{"compound": "non-crystalline Ge24Te76", "method": "r2SCAN+rVV10", "remark": "a learned potential made the glass", "isochoric specific heat capacity from harmonic phonons at 500 K [J/(g K)]": 0.216, "isochoric specific heat capacity from harmonic phonons at 600 K [J/(g K)]": 0.216}
{"compound": "a-Co73Zr15Ni12", "method": "r²SCAN", "remark": "a learned potential made the glass; some cells are partly ordered", "isochoric specific heat capacity from harmonic phonons at 100 K [J/(g K)]": 0.229, "isochoric specific heat capacity from harmonic phonons at 150 K [J/(g K)]": 0.300, "isochoric specific heat capacity from harmonic phonons at 200 K [J/(g K)]": 0.335, "isochoric specific heat capacity from harmonic phonons at 250 K [J/(g K)]": 0.353, "isochoric specific heat capacity from harmonic phonons at 300 K [J/(g K)]": 0.364, "isochoric specific heat capacity from harmonic phonons at 400 K [J/(g K)]": 0.375}